Simulation summary

According to DFT-PBE, monoclinic KNaH2Te2 (space group Pm, No. 6) (+1.2% uniaxial strain parallel to [010]) has a CBM effective mass of 0.31 m₀. At the DFT-PBEsol level, Sc2InAl2N5 (space group I4/mmm) (+1% uniaxial strain along [001]) shows a CBM effective mass of 0.26 m₀. At the DFT-PBE level, NaPbI3 (space group Pm-3m) shows a CBM effective mass of 0.17 m₀. According to DFT-r2SCAN, monoclinic Ta2O5 (tantalum pentoxide) (space group Cm, No. 8) (under +1.5% shear between [100] and [010]) has a CBM effective mass of 2.31 m₀. At the DFT-r2SCAN level, trigonal Al2PAs (space group P3m1, No. 156) shows a CBM effective mass of 0.36 m₀. At the DFT-PBEsol level, trigonal Zn2SSe (space group P3m1, No. 156) ((0001) biaxial strain, ε = +1%) shows a CBM effective mass of 0.13 m₀. According to DFT-PBEsol, orthorhombic TiMnO4 (space group Pmn2_1, No. 31) (remark: not the ground state; doubtful) has a CBM effective mass of 3.56 m₀. According to DFT (LDA), Na3BiSe3 (space group P213) has a CBM effective mass of 0.87 m₀. According to DFT-r2SCAN, 4H-zinc sulfide (space group P6_3mc, No. 186) ((0001) biaxial strain, ε = -1.5%) has a CBM effective mass of 0.20 m₀. Experiment gives unstrained ZnS (phase not stated) an electron mass of 0.28 m_e (at Γ). According to DFT-PBEsol, In5AlP6 (space group P-4m2) (at 1.5 GPa) has a CBM effective mass of 0.09 m₀. At the DFT-PBEsol level, triclinic Na4GeO4 (sodium orthogermanate) (space group P-1, No. 2) shows a CBM effective mass of 0.40 m₀. According to PBE+D3(BJ), rhombohedral Al2TeSe (space group R3m, No. 160) (remark: doubtful) has a CBM effective mass of 0.39 m₀. According to PBE+D3(BJ), rhombohedral ScSbSe2Te (space group R3m, No. 160) (+2.25% uniaxial strain parallel to [1-100]) (remark: doubtful) has a CBM effective mass of 0.58 m₀. According to DFT-PBE, YGaAl4N6 (space group Cm) (on the lattice of ScGaAl4N6) has a CBM effective mass of 0.30 m₀. According to WC, trigonal Mg2Cd4S3Se3 (space group P3m1, No. 156) has a CBM effective mass of 0.13 m₀. According to DFT (LDA), WMoS2Se2 (space group Pm) (remark: doubtful) has a CBM effective mass of 0.55 m₀. At the DFT-r2SCAN level, tetragonal FeGa3 (iron trigallide) (space group P4_2/mnm, No. 136) (remark: doubtful) shows a CBM effective mass of 1.03 m₀. At the DFT-PBEsol level, orthorhombic CdZn6O7 (space group Imm2, No. 44) ((010) biaxial strain, ε = +2.4%) (remark: doubtful: the gap is so narrow that the bands may be inverted) shows a CBM effective mass of 0.07 m₀. At the DFT-PBEsol level, a freestanding sheet of PtSe2 (platinum diselenide) shows a CBM effective mass of 0.29 m₀. According to DFT-PBEsol, Ti5SiN8 (space group F-43m) (-2% biaxial strain in the (001) plane) (remark: doubtful: the gap is so narrow that the bands may be inverted) has a CBM effective mass of 0.22 m₀. At the DFT-PBE level, orthorhombic GaB3SbAs3 (space group Ima2, No. 46) (remark: doubtful: the gap is so narrow that the bands may be inverted) shows a CBM effective mass of 0.23 m₀. At the DFT-r2SCAN level, trigonal La2BiAl3O9 (space group P-3m1, No. 164) (remark: doubtful) shows a CBM effective mass of 0.46 m₀. According to PW91, triclinic TiSn2HfO8 (space group P-1, No. 2) has a CBM effective mass of 1.03 m₀. At the AM05 level, AlInO3 (space group R3c) (+0.8% biaxial strain in the (0001) plane) shows a CBM effective mass of 0.28 m₀. At the DFT-PBEsol level, trigonal YLuO3 (space group P-3m1, No. 164) (using the LaLuO3 cell parameters) shows a CBM effective mass of 0.38 m₀. At the GLLB-SC level, ilmenite cadmium metastannate (space group R-3, No. 148) shows a CBM effective mass of 0.25 m₀. According to DFT-PBEsol, a freestanding sheet of CuBr (copper(I) bromide) (using the CuI cell parameters) has a CBM effective mass of 0.43 m₀. According to DFT-r2SCAN, CrO3 (space group Ama2) (+3% uniaxial strain along [100]) (remark: doubtful) has a CBM effective mass of 4.53 m₀. According to PBE+D3(BJ), tetragonal CdSnO2 (space group P4mm, No. 99) has a CBM effective mass of 0.36 m₀. According to optB88-vdW, monoclinic InGaAl2P4 (space group Pm, No. 6) has a CBM effective mass of 0.24 m₀. At the DFT-PBE level, monoclinic Sn2Pb3SeTe4 (space group Cm, No. 8) (remark: doubtful: the gap is so narrow that the bands may be inverted) shows a CBM effective mass of 0.30 m₀. At the PBE+D3(BJ) level, rhombohedral RbNaO8I2 (space group R3m, No. 160) shows a CBM effective mass of 0.88 m₀.